DFT results

| crystal | space group | system | method | result |
|---|---|---|---|---|
| Zr3Pt3ZnAl2 | - | (010)-cut slab, about 12 Å thick ({10-10} on the underlying hexagonal axes), with Pd for the outermost Pt | HISS+SOC | D(E) averaged from about 0.2 eV below to about 0.2 eV above EF 0.458 states/eV per atom |
| (101)-oriented Zr4NbGa3 surface | #140 | 4.7 Å film | HSE | calculated E_gap 0.00 eV |